Crystal & Space group & Case & Theory & Remark & Result \\
\hline
CaGaAl2As & P3m1 & -1% uniaxial strain along [0001] & DFT (PBE) & - & unit-cell parameter a 4.239 angstrom; length of lattice vector c 7.167 angstrom; density 3.554 g/cm3; average nearest-neighbor distance 2.652 angstrom; smallest first-neighbour distance of calcium 3.011 angstrom; longest Ca bond length in the first coordination shell 3.098 angstrom \\
Li$_{4}$Cu$_{2}$Mn$_{3}$F$_{18}$ & C2 & - & PBE+U & - & total magnetic moment per atom 0.3 μB/atom \\
WMo$_{2}$N$_{3}$ & C2/m & - & DFT (r2SCAN) & doubtful: it includes the strain energy of another functional's geometry & formation energy -0.4 eV/atom \\
La$_{2}$Y$_{2}$Ni$_{3}$O$_{10}$ & I4/mmm & - & PBE+U & - & volume per atom 12 Å³ per atom \\
ordered Mg$_{0.5}$Cd$_{0.5}$SnO$_{2}$ & Pm & - & DFT (PBE) & - & effective mass of electrons 0.49 m_e \\
ZrN & P6$_{3}$/mmc & - & DFT (PBE) & - & N(E) within ~0.2 eV of E$_{F}$ 0.275 states/eV per atom \\
Co2Ni3Si10 & I4/mmm & -1.5% biaxial strain in the (001) plane & DFT (PBEsol) & - & volume per atom 13 Å³ per atom \\
monoclinic Na$_{2}$CO$_{3}$ & - & +2% equibiaxial strain in (010), other strain components zero & TPSS & - & calculated minimum direct energy gap 4.497 eV \\
Ba$_{2}$FeTaO$_{6}$ & P4/mmm & spin-paired calculation & DFT (PBEsol) & doubtful & N(E) within ~0.4 eV of E$_{F}$ 0.598 states/eV per atom \\
In$_{2}$AlN$_{3}$ & P3m1 & - & DFT (PBEsol) & - & compression modulus 152 GPa \\
Ta$_{2}$O$_{5}$ & Cmmm & uniaxially strained by +0.8% along [100] & DFT (PBE) & doubtful & effective mass of electrons 0.42 m_e \\
infinite-layer CaFeO$_{2}$ & P4/mmm & - & SCAN & - & total magnetic moment per atom 0.9 μB/atom \\
ordered Zr$_{2}$In$_{0.5}$Al$_{0.5}$N & P$\bar{6}$m2 & -2% biaxial strain parallel to (0001) & DFT (PBEsol) & - & N(E) within ~0.2 eV of E$_{F}$ 0.382 states/eV per atom; E(ε) − E(0) 11.61 meV/atom; average in-plane stress (tensile positive) -5.824 GPa \\
ScAlN2 & P3m1 & - & hybrid DFT (HSE06) & - & calculated bandgap energy 4.5 eV \\
Ta3NbO10 & Amm2 & - & rev-vdW-DF2 & - & calculated bandgap energy 2.7 eV \\
ordered Si$_{0.5}$Sn$_{0.5}$ & P6$_{3}$mc & - & DFT (LDA) & - & calculated bandgap energy 0.3 eV \\